Computed values

At the MGGAC level, trigonal MgSnCl6 in P312, trigonal (remark: doubtful) shows a hole mass (harmonic mean over directions) of 1.302 m_e. At the r2SCAN level, tetragonal CuCd2GaS4 in I-42m, tetragonal shows a hole mass (harmonic mean over directions) of 0.675 m_e. At the LDA level, cubic CsF in Fm-3m, cubic (same cell size and shape as TlF) shows a hole mass (harmonic mean over directions) of 1.160 m_e. According to rVV10, triclinic C8H12P4 in P-1, triclinic (remark: doubtful) has a hole mass (harmonic mean over directions) of 1.268 m_e.